First-principles data

We ran PBEsol on Na₂CO₃ (space group P6₃/mmc) (-1% (0001) biaxial strain) and found that its E(ε) − E(0) is 1.013 meV atom⁻¹ and its ⟨σ∥⟩ (tension positive) is -1.321 GPa.
We ran PBEsol on NbIr (space group P4/mmm) (-1.6% (100) biaxial strain) (remark: doubtful) and found that its E(ε) − E(0) is 14.43 meV atom⁻¹.
We ran r2SCAN on HfSnO₄ (space group Pmn2₁) (under uniaxial strain of +1% in the [001] direction) and found that its E(ε) − E(0) is 0.471 meV atom⁻¹ and its uniaxial stress σ (positive in tension) is 1.357 GPa.
When Ge₂S₃H₂ (space group R3̄) (+1.5% biaxial strain in (0001), no Poisson relaxation) is calculated with rev-vdW-DF2, the E(ε) − E(0) is 0.397 meV atom⁻¹ and the ⟨σ∥⟩ (tension positive) is 0.343 GPa.
We ran r2SCAN on TaCo₂ (space group Fd3̄m) (+1.5% (001) biaxial strain) (remark: doubtful) and found that its E(ε) − E(0) is 5.761 meV atom⁻¹ and its ⟨σ∥⟩ (tension positive) is 4.687 GPa.
We ran r2SCAN on ZnGaAsS (space group R3m) (-0.8% (0001) biaxial strain) and found that its E(ε) − E(0) is 1.442 meV atom⁻¹ and its ⟨σ∥⟩ (tension positive) is -1.375 GPa.
When MnCoBi3 (space group Cmmm) (+3.6% shear strain between [001] and [010]) is calculated with PET-OMat-S (machine-learned potential), the E(ε) − E(0) is 0.465 meV atom⁻¹ and the τ is 0.168 GPa.
When Y₃Ni₂Ag₃ (space group P6̄2m) (-1% (0001) biaxial strain) is calculated with PBEsol, the E(ε) − E(0) is 1.626 meV atom⁻¹ and the ⟨σ∥⟩ (tension positive) is -1.299 GPa.